Computed values

When PdPt₃Ni₆ (space group Pm) is calculated with MS1 (remark: doubtful: it includes the strain energy of another functional's geometry), the energy of mixing ΔE_mix (reference states: Pt₂Ni₃ and Pd₂Ni₃, both in space group Pm) is -11.01 meV per atom.
When PdPtNi₃ (space group Pm) is calculated with HISS (remark: doubtful: it includes the strain energy of another functional's geometry), the energy of mixing ΔE_mix (reference states: Pt₂Ni₃ and Pd₂Ni₃, both in space group Pm) is 5.002 meV per atom.